compound & symmetry & case & method & remark & result \\
\hline
AlB4N5 & I-4m2, tetragonal & - & PET-MAD-S 1.6 (machine-learned potential) & - & ΔHf -1.2 eV/atom \\
HgZn5Se6 & P3m1, trigonal & with the lattice vectors of HgZn5S6 & PBE0 & - & theoretical minimum direct band gap 2.420 eV \\
AcZn2VN4 & I-42m, tetragonal & under uniaxial strain of -1% in the [001] direction & r2SCAN & - & ΔE vs. the undeformed cell 0.349 meV/atom; tension-positive uniaxial stress -0.854 GPa \\
MgZnO2 & Pmn21, orthorhombic & +0.8% equibiaxial strain in (001) & MACE-MPA-0 (machine-learned potential) & - & ΔE vs. the undeformed cell 0.686 meV/atom; avg. in-plane stress (+ = tension) 1.071 GPa \\
TaNbN2 & Pmc21, orthorhombic & - & PBEsol & doubtful & intrinsic resistivity at 300 K 130 μΩ-cm \\
SrAu & R-3m, rhombohedral & - & r2SCAN & without LO-TO splitting & maximum zone-center phonon frequency (no LO-TO splitting) 129 cm⁻¹ \\
Ca2SiAl & Cmcm, orthorhombic & - & LDA & - & mean density of states in a window of roughly ±0.2 eV centred on EF 0.517 states/eV per atom \\
CaSrAgGa & F-43m, cubic & - & r2SCAN & - & electron-phonon interaction constant lambda 0.498; mean free path of electrons at 300 K 4.963 nm \\
ScTiCu4GeAl & P4/mmm, tetragonal & - & rMS-RPBEl & - & volume per atom 14 Å3/atom \\
Al2S2Se & I41md & - & PBEsol & - & ΔHf -1.0 eV/atom \\
BaSrAuAs & F-43m, cubic & - & PET-MAD-S 1.6 (machine-learned potential) & - & ΔHf -1.1 eV/atom \\
CsNaCaH4 & I4mm, tetragonal & - & PBEsol+D3(BJ) & - & theoretical band gap Eg 2.6 eV \\
Sr2CaAg3 & P4/mmm & - & PBEsol & - & volume per atom 27 Å3/atom \\
WPt2Ni & P4/mmm, tetragonal & - & PET-OMat-S (machine-learned potential) & - & volume per atom 15 Å3/atom \\
Zr3Ti3Sn2P & P-62m, hexagonal & - & LDA (VWN) & - & mean density of states in a window of roughly ±0.2 eV centred on EF 0.411 states/eV per atom \\
CdZnPb2Bi4 & I-4, tetragonal & - & r2SCAN & - & ΔHf 0.1 eV/atom \\